Calculated properties

compound	symmetry	method	ΔE_f [eV atom⁻¹]
Gd10CoSn3	P63/mmc	PBE+U	-0.37